We ran DFT (PBEsol) on PdNi4 (#166) (spins ferromagnetic) and found that its formation energy is 0.07 eV per atom.
We ran LAK on zinc-blende SiSn and found that its formation energy is 0.19 eV per atom.
When Eu3Pd4In4 (#217) is calculated with MACE-MPA-0 (machine-learned potential), the formation energy is -0.60 eV per atom.
We ran DFT-LDA on SnZnO2 (#8) and found that its formation energy is -1.44 eV per atom.
We ran r2SCAN meta-GGA on Ba3ZrPb2O9 (#164) and found that its formation energy is -2.48 eV per atom.
We ran DFT (PBEsol) on Cr3Co3Ir2 (#187) (remark: doubtful: it includes the strain energy of another functional's geometry) and found that its formation energy is -0.08 eV per atom.
We ran PET-OMAD-S (machine-learned potential) on Zn7SSe6 (#44) and found that its formation energy is -0.69 eV per atom.
We ran DFT (PBEsol) on AgLi7O4 (#8) and found that its formation energy is -1.57 eV per atom.
When TiNbCo4Al2 (#25) is calculated with RPBE (remark: doubtful: it includes the strain energy of another functional's geometry), the formation energy is -0.21 eV per atom.
When KVSe2 (#160) is calculated with vdW-DF2 (remark: doubtful: it includes the strain energy of another functional's geometry), the formation energy is -1.01 eV per atom.
We ran r2SCAN meta-GGA on CsLuS2O8 (#12) (remark: doubtful: it includes the strain energy of another functional's geometry) and found that its formation energy is -2.33 eV per atom.
We ran DFT (PBEsol) on Li3BiO4 (Pmn21) and found that its formation energy is -1.53 eV per atom.
When HfNbSi2O8 (P2) is calculated with DFT (PBEsol) (remark: doubtful: it includes the strain energy of another functional's geometry), the formation energy is -2.71 eV per atom.
When Mg3Zn2Cd3Te8 (#6) is calculated with r2SCAN meta-GGA, the formation energy is -0.74 eV per atom.
We ran DFT (PBEsol) on Zr2GeSiO8 (#35) and found that its formation energy is -2.78 eV per atom.
When NdFe3B4 (Pm) is calculated with DFT (PBE), the formation energy is -0.20 eV per atom.
We ran DFT (PBEsol) on Th3Cd5 (#63) and found that its formation energy is -0.09 eV per atom.
We ran DFT (PBE) on LiCdAsO4 (#82) and found that its formation energy is -1.49 eV per atom.
When NaAgIn2S4 (#12) is calculated with PET-MAD-S 1.6+D3(BJ) (machine-learned potential), the formation energy is -0.87 eV per atom.
We ran r2SCAN meta-GGA on YCoNi4 (#65) (remark: doubtful: it includes the strain energy of another functional's geometry) and found that its formation energy is -0.26 eV per atom.
When Hf3RuN2 (#9) is calculated with r2SCAN+D3(BJ)-ATM (remark: doubtful: it includes the strain energy of another functional's geometry), the formation energy is -1.05 eV per atom.
When hexagonal CsFeF3 is calculated with PBE+U, the formation energy is -2.77 eV per atom.
When Na2GeO2 (#19) is calculated with r2SCAN meta-GGA (remark: doubtful: it includes the strain energy of another functional's geometry), the formation energy is -1.61 eV per atom.
We ran DFT (PBE) on SiGe (#166) and found that its formation energy is 0.02 eV per atom.